Computed values

1. monoclinic gallium oxide, carbon–lithium complex (C_O–Li_i): PBE0 (+1/-1) thermodynamic transition level above the valence band edge 3.71 eV